DFT results

Calculations on an O atom (bonded to 1 In, 1 Ga and 1 Zn at 1.85 to 2.08 Å) in reduced-density amorphous InGaZnO4 (ρ = 4.75 g cm⁻³) (defect-free, melt-quenched sample 4) with LAK on r2SCAN geometries (remark: such values missed their lab check; a learned potential made the glass) yield a quadrupole coupling C_Q of ¹⁷O of 4.89 MHz. Calculations on substitutional Au next to substitutional B in diamond cubic silicon (space group Fd-3m, no. 227) (charge 0, spin 1, about C1 symmetry, nucleus: B with 3 Si at 2.05 to 2.06 Å and 1 Au at 2.27 Å, part of the defect and with the most spin) with HSE06 (remark: the ground state is unsure; in a test radical the isotropic part was over 25% off the all-electron value) yield an isotropic ¹¹B hyperfine coupling a of 11.9 MHz and an axial ¹¹B hyperfine coupling b (A∥ = a + 2b) of 9.11 MHz. Calculations on a P atom occupying a Si lattice site next to a Sn atom occupying a Si lattice site in alpha-quartz silica (space group P3221, no. 154) (charge +1, atom: O with 1 P at 1.52 Å and 1 Sn at 1.98 Å, 1.5 Å from the defect) with r2SCAN ΔSCF (remark: such values missed their lab check) yield a core-level O 1s binding-energy shift (relative to the perfect crystal) of 1.82 eV, an initial-state part of the O 1s shift (relative to the perfect crystal) of 2.21 eV and a final-state (screening) part of the O 1s shift (relative to the perfect crystal) of -0.39 eV. Calculations on the isolated neutral Rb–Cs diatomic system (different orbitals for different spins, lowest state found) with scalar-relativistic PBE0 (remark: unlike r2SCAN's) yield a net number of unpaired spins (0.6 Å apart) of 4 and a net number of unpaired spins (1.3 Å apart) of 2.